First-principles data

Calculations on Zn4Au5Hf [P4/mmm, tetragonal] (+2% biaxial strain in the (001) plane) with GGA-PBEsol yield a density of states within about 0.2 eV of the Fermi level of 0.400 states/eV per atom and a mean in-plane stress, positive in tension of 1.509 GPa.
Calculations on Ta3ScO9 [Pnma, orthorhombic] with GGA-PBEsol yield a formation energy of -3.01 eV/atom.
With PET-MAD-S 1.6+D3(BJ) (machine-learned potential), we obtain for Ga3Se2S [P3m1] a volume of 23.3 Å³/atom.
Calculations on V2CaSrO7 [C2, monoclinic] with r2SCAN+D3(BJ)-ATM yield a formation energy of -3.02 eV/atom.
Calculations on Ta2CrS6 [P-31m] with rev-vdW-DF2 yield a lattice constant a of 5.788 Å, a lattice constant c of 5.839 Å, a density of 5.944 g/cm³ and a mean distance to the nearest neighbour of 2.407 Å.
With GGA-PBEsol, we obtain for Pt7Mn3 [C2/m, monoclinic] a density of states within about 0.2 eV of the Fermi level of 0.862 states/eV per atom, a spin polarisation near the Fermi level of 35.80 % and a largest spin moment on one atom of 3.704 μB.
Calculations on Ti2TaAl [P4/mmm] with WC yield a calculated band gap of 0.00 eV.
With BEEF-vdW, we obtain for SnIn2Se [Amm2, orthorhombic] (remark: doubtful: it includes the strain energy of another functional's geometry) an energy relative to the I-42d order of 33.11 meV/atom.